Task: estimate the DFT (PBEsol) result for P substituting for S in MgAg2TiS4 in I-4 (1 in 16) (remark: doubtful: the moment doesn't fit the electron count, so bands are partly filled on this k-mesh).
Answer: total magnetization of the cell 0.556 Bohr magnetons and largest single-site spin moment (m$_{max}$) 0.120 Bohr magnetons

Task: estimate the DFT (PBEsol) result for Sb substituting for Te (site 5 of 6) in MgCd4ZnTe6 in P3m1 (16.7% Sb) (remark: doubtful).
Answer: total magnetization of the cell 0.161 Bohr magnetons and largest single-site spin moment (m$_{max}$) 0.067 Bohr magnetons

Q: What does TASK give for a Pt$_{\mathrm{Mg}}$ center in wurtzite magnesium selenide in P6$_{3}$mc (1 in 24)?
A: The total magnetization of the cell is 1.991 Bohr magnetons and the largest single-site spin moment (m$_{max}$) is 1.096 Bohr magnetons.

Task: estimate the DFT (PBEsol) result for Sb substituting for S (site 1 of 4) in Mg2Pb5S7 in C2/m (1 in 21) (remark: doubtful: the moment doesn't fit the electron count, so bands are partly filled on this k-mesh).
Answer: total magnetization of the cell 0.548 Bohr magnetons and largest single-site spin moment (m$_{max}$) 0.119 Bohr magnetons

Task: estimate the PBEsol+SOC result for a Mo$_{\mathrm{Mg}}$ center in MgC$_{2}$ (magnesium acetylide) in P4$_{2}$/mnm (1 in 16).
Answer: total magnetization of the cell 1.997 Bohr magnetons, largest single-site spin moment (m$_{max}$) 1.451 Bohr magnetons and max. abs. orbital moment on a single atom 0.011 Bohr magnetons

Q: What does r2SCAN meta-GGA give for a neutral K vacancy in K2CrOF5 in C2/c (36-atom cell)?
A: The total magnetization of the cell is 3 Bohr magnetons and the largest single-site spin moment (m$_{max}$) is 0.781 Bohr magnetons.

Q: What does r2SCAN meta-GGA give for Te substituting for V in zircon-type LuVO4 in I41/amd (1 in 8)?
A: The total magnetization of the cell is 1 Bohr magnetons and the largest single-site spin moment (m$_{max}$) is 0.162 Bohr magnetons.

Q: What does optB88-vdW+U give for Zn substituting for Pb in pyrite-type PbO2 in Pa-3 (12.5% Zn)?
A: The total magnetization of the cell is 2.074 Bohr magnetons and the largest single-site spin moment (m$_{max}$) is 0.222 Bohr magnetons.

Q: What does optB88-vdW give for a neutral Sb vacancy (site 2 of 4) in InAl4AsSb4 in R3m (70-atom cell) (remark: doubtful)?
A: The total magnetization of the cell is 0.001 Bohr magnetons and the largest single-site spin moment (m$_{max}$) is 0.000 Bohr magnetons.

Q: What does HSE03 give for a vanadium-for-silicon substitution in zinc-blende GeSi (1 in 27) (remark: doubtful)?
A: The total magnetization of the cell is 3 Bohr magnetons and the largest single-site spin moment (m$_{max}$) is 2.172 Bohr magnetons.

Q: What does DFT (PBEsol) give for a Fe$_{\mathrm{Hf}}$ center in cotunnite hafnium oxide in Pnma (1 in 8)?
A: The total magnetization of the cell is 4 Bohr magnetons and the largest single-site spin moment (m$_{max}$) is 2.818 Bohr magnetons.

Task: estimate the WC result for a Li$_{\mathrm{Mg}}$ center (site 3 of 3) in Mg$_{3}$O$_{4}$Zn in C2/m (1 in 12).
Answer: total magnetization of the cell 0.988 Bohr magnetons and largest single-site spin moment (m$_{max}$) 0.171 Bohr magnetons

Task: estimate the DFT (PBEsol) result for an Al$_{\mathrm{Re}}$ center in Cl$_{10}$K$_{4}$ORe$_{2}$ in Fmmm (1 in 4) (remark: not the ground state).
Answer: total magnetization of the cell 2 Bohr magnetons

Q: What does optPBE-vdW give for a Ru$_{\mathrm{Nb}}$ center in KLaNaNbO$_{5}$ in P4/nmm (1 in 4)?
A: The total magnetization of the cell is 3.001 Bohr magnetons and the largest single-site spin moment (m$_{max}$) is 1.828 Bohr magnetons.

Task: estimate the HSE06 hybrid DFT result for a Mg$_{\mathrm{Al}}$ center (site 2 of 4) in AlGaP$_{2}$ in C2 (1 in 8) (remark: doubtful).
Answer: total magnetization of the cell 0.498 Bohr magnetons and largest single-site spin moment (m$_{max}$) 0.090 Bohr magnetons

Task: estimate the DFT (PBEsol) result for a neutral Cu interstitial in AmOBr in P4/nmm (24-atom cell).
Answer: total magnetization of the cell 49 Bohr magnetons and largest single-site spin moment (m$_{max}$) 5.366 Bohr magnetons